Computed values

formula & system & functional & result \\
\hline
layered hexagonal (held flat) Ga0.75Sc0.25N with Lu on 4.17% of the cation sites & stress-free, one quasi-random Ga34Sc12Lu2N48 cell & r²SCAN+rVV10 & N effective coordination number 4.1; mean bond length around N 2.028 Å \\
zincblende Ga₀.₇₅Sc₀.₂₅N with 50% Al cation substitution & cell and ions relaxed to zero stress, single Al₂₄Sc₁₂Ga₁₂N₄₈ SQS cell & r²SCAN+rVV10 & N effective coordination number 3.9; mean bond length around N 1.947 Å \\
planar-constrained hexagonal h-GaN with 12.5% of the cations replaced by Mg and 12.5% by Si & cell and ions relaxed to zero stress, single Ga₃₆Mg₆Si₆N₄₈ SQS cell & r²SCAN+rVV10 & N effective coordination number 3.7; mean bond length around N 1.934 Å \\
wurtzite AlN with Ca on 16.7% of the cation sites and Hf on 16.7% of the cation sites & (0001) film at 0% biaxial strain, one quasi-random Al32Ca8Hf8N48 cell & r²SCAN+rVV10 & N effective coordination number 3.5; mean bond length around N 1.945 Å \\
Zn and Si co-doped wurtzite AlN (8.33% and 8.33% of cation sites, respectively) & (0001) film, -2% epitaxial strain, one Al₄₀Zn₄Si₄N₄₈ SQS supercell & r²SCAN+rVV10 & N effective coordination number 3.9; mean bond length around N 1.860 Å \\
cubic zinc-blende AlN with 16.7% of the cations substituted by Sr and 16.7% by Zr & cell and ions relaxed to zero stress, single Al₃₂Sr₈Zr₈N₄₈ SQS cell & r²SCAN+rVV10 & N effective coordination number 3.3; mean bond length around N 1.948 Å \\
w-Al₀.₆₇Sc₀.₃₃N:Ga with Ga at 50% of cation sites & cell and ions relaxed to zero stress, single Ga₂₄Sc₁₆Al₈N₄₈ SQS cell & r²SCAN+rVV10 & N effective coordination number 3.9; mean bond length around N 1.978 Å \\
Y-substituted Al₀.₇₅Sc₀.₂₅N in the layered hexagonal phase, kept flat, with Y at 8.33% cation-site occupancy & epitaxially strained to the (0001) plane of the wurtzite phase at -1% biaxial strain, single Al₃₂Sc₁₂Y₄N₄₈ SQS & r²SCAN+rVV10 & N effective coordination number 3.3; mean bond length around N 1.880 Å \\
Li and Ta co-doped wurtzite AlN (16.7% and 16.7% of cation sites, respectively) & cell and ions relaxed to zero stress, single Al₃₂Li₈Ta₈N₄₈ SQS cell & r²SCAN+rVV10 & N effective coordination number 3.8; mean bond length around N 1.921 Å \\
planar-constrained hexagonal h-GaN with 8.33% of the cations replaced by Ca and 8.33% by Ge & cell and ions relaxed to zero stress, single Ga₄₀Ca₄Ge₄N₄₈ SQS cell & r²SCAN+rVV10 & N effective coordination number 3.7; mean bond length around N 1.974 Å \\
w-Al₀.₆₇Sc₀.₃₃N:La with La at 8.33% of cation sites & (0001) film, +2% epitaxial strain, one Al₂₈Sc₁₆La₄N₄₈ SQS supercell & r²SCAN+rVV10 & N effective coordination number 3.6; mean bond length around N 1.988 Å \\
Li and Ta co-doped wurtzite AlN (4.17% and 4.17% of cation sites, respectively) & cell and ions relaxed to zero stress, single Al₄₄Li₂Ta₂N₄₈ SQS cell & r²SCAN+rVV10 & N effective coordination number 3.9; mean bond length around N 1.896 Å \\
zincblende Al₀.₆₇Sc₀.₃₃N with 8.33% Ga cation substitution & cell and ions relaxed to zero stress, single Al₂₈Sc₁₆Ga₄N₄₈ SQS cell & r²SCAN+rVV10 & N effective coordination number 3.8; mean bond length around N 1.954 Å \\
Mg and Ti co-doped wurtzite GaN (8.33% and 8.33% of cation sites, respectively) & (0001) film, +2% epitaxial strain, one Ga₄₀Mg₄Ti₄N₄₈ SQS supercell & r²SCAN+rVV10 & N effective coordination number 3.9; mean bond length around N 1.969 Å \\
Ca and Hf co-doped wurtzite GaN (16.7% and 16.7% of cation sites, respectively) & (0001) film, 0% epitaxial strain, one Ga₃₂Ca₈Hf₈N₄₈ SQS supercell & r²SCAN+rVV10 & N effective coordination number 3.6; mean bond length around N 1.994 Å \\
wurtzite AlN with Ca on 16.7% of the cation sites and Si on 16.7% of the cation sites & (0001) film at -3% biaxial strain, one quasi-random Al32Ca8Si8N48 cell & r²SCAN+rVV10 & N effective coordination number 3.3; mean bond length around N 1.847 Å \\
Zn and Si co-doped wurtzite AlN (16.7% and 16.7% of cation sites, respectively) & cell and ions relaxed to zero stress, single Al₃₂Zn₈Si₈N₄₈ SQS cell & r²SCAN+rVV10 & N effective coordination number 3.7; mean bond length around N 1.867 Å \\
wurtzite AlN with Mg on 33.3% of the cation sites and V on 16.7% of the cation sites & stress-free, one quasi-random Al24Mg16V8N48 cell & r²SCAN+rVV10 & N effective coordination number 3.6; mean bond length around N 1.907 Å \\
hexagonal Al₀.₇₅Sc₀.₂₅N (layered, basal planes fixed flat) with 18.8% Zn cation-site occupancy and a compensating N-site vacancy fraction of 6.25% & cell and ions relaxed to zero stress, single Al₂₇Sc₁₂Zn₉N₄₅ SQS cell & r²SCAN+rVV10 & N effective coordination number 4.4; mean bond length around N 1.998 Å \\
wurtzite Al0.67Sc0.33N with Ca on 4.17% of the cation sites and O on 4.17% of the anion sites & stress-free, one quasi-random Al30Sc16Ca2N46O2 cell & r²SCAN+rVV10 & N effective coordination number 3.7; mean bond length around N 1.951 Å; O effective coordination number 3.6; mean bond length around O 2.020 Å \\
cubic zinc-blende AlN with 8.33% of the cations substituted by Zn and 8.33% by Si & cell and ions relaxed to zero stress, single Al₄₀Zn₄Si₄N₄₈ SQS cell & r²SCAN+rVV10 & N effective coordination number 3.9; mean bond length around N 1.879 Å \\
wurtzite Al₀.₇₅Sc₀.₂₅N in which Be replaces 6.25% of the cations and 2.08% of the N sites are left vacant for charge compensation & cell and ions relaxed to zero stress, single Al₃₃Sc₁₂Be₃N₄₇ SQS cell & r²SCAN+rVV10 & N effective coordination number 3.7; mean bond length around N 1.910 Å \\
Mg and Sn co-doped wurtzite AlN (25% and 25% of cation sites, respectively) & cell and ions relaxed to zero stress, single Al₂₄Mg₁₂Sn₁₂N₄₈ SQS cell & r²SCAN+rVV10 & N effective coordination number 3.8; mean bond length around N 1.968 Å \\
GaN in the NaCl (B1) structure containing 8.33% zinc and 8.33% zirconium on the metal sites & cell and ions relaxed to zero stress, single Ga₄₀Zn₄Zr₄N₄₈ SQS cell & r²SCAN+rVV10 & N effective coordination number 5.9; mean bond length around N 2.125 Å \\
Ca and Zr co-doped wurtzite AlN (8.33% and 8.33% of cation sites, respectively) & (0001) film, -1% epitaxial strain, one Al₄₀Ca₄Zr₄N₄₈ SQS supercell & r²SCAN+rVV10 & N effective coordination number 3.7; mean bond length around N 1.910 Å \\
Ca and Ti co-doped wurtzite AlN (8.33% and 8.33% of cation sites, respectively) & (0001) film, +3% epitaxial strain, one Al₄₀Ca₄Ti₄N₄₈ SQS supercell & r²SCAN+rVV10 & N effective coordination number 3.7; mean bond length around N 1.930 Å \\
wurtzite AlN with Ca on 16.7% of the cation sites and Zr on 16.7% of the cation sites & (0001) film at +2% biaxial strain, one quasi-random Al32Ca8Zr8N48 cell & r²SCAN+rVV10 & N effective coordination number 3.5; mean bond length around N 1.964 Å \\
zinc-blende Al₀.₆₇Sc₀.₃₃N doped with 6.25% Zn on the cation sublattice and compensated by 2.08% vacancies on the N sublattice & cell and ions relaxed to zero stress, single Al₂₉Sc₁₆Zn₃N₄₇ SQS cell & r²SCAN+rVV10 & N effective coordination number 3.8; mean bond length around N 1.951 Å \\
Y-doped rocksalt Al₀.₆₇Sc₀.₃₃N with 2.08% of the cation sites substituted & cell and ions relaxed to zero stress, single Al₃₁Sc₁₆YN₄₈ SQS cell & r²SCAN+rVV10 & N effective coordination number 5.7; mean bond length around N 2.103 Å \\
Ca and Ta co-doped wurtzite GaN (8.33% and 4.17% of cation sites, respectively) & cell and ions relaxed to zero stress, single Ga₄₂Ca₄Ta₂N₄₈ SQS cell & r²SCAN+rVV10 & N effective coordination number 3.8; mean bond length around N 1.958 Å \\
Al₀.₆₇Sc₀.₃₃N in the NaCl (B1) structure with 18.8% silicon on the metal sites and compensating metal vacancies on 6.25% of them & cell and ions relaxed to zero stress, single Al₂₀Sc₁₆Si₉N₄₈ SQS cell & r²SCAN+rVV10 & N effective coordination number 4.6; mean bond length around N 2.016 Å \\
layered hexagonal Al₀.₇₅Sc₀.₂₅N with Ge donors on 12.5% of the cation sublattice and compensating metal-site vacancies on 4.17% of it, flat layers imposed & cell and ions relaxed to zero stress, single Al₂₈Sc₁₂Ge₆N₄₈ SQS cell & r²SCAN+rVV10 & N effective coordination number 4.1; mean bond length around N 1.975 Å \\